With r2SCAN+rVV10, we obtain for isolated Co_ad on Pt(111) with a 1/4 ML N adlayer (remark: the added element's arrangement is assumed) a distance to the closest N atom at the transition state for the easiest surface hop of 1.77 Å, an adatom height at the transition state of the easiest hop, relative to the clean surface's outermost atom of 0.82 Å, a Bader charge at the saddle point of the lowest-barrier hop of 0.79 e and a Hirshfeld spin moment (absolute value) of the diffusing adatom at the top of the lowest hopping barrier of 2.06 μB.
With r2SCAN+rVV10, we obtain for a single Ge adatom on uncoated AlN(10-10) a shortest distance to an N atom at the most stable adsorption site of 2.20 Å, a height above the topmost atom of the clean surface at the most stable adsorption site of 1.63 Å, a Bader charge at the lowest-energy site of 0.09 e and a magnitude of the adatom's Hirshfeld magnetic moment (spin only) at the lowest-energy site of 0.00 μB.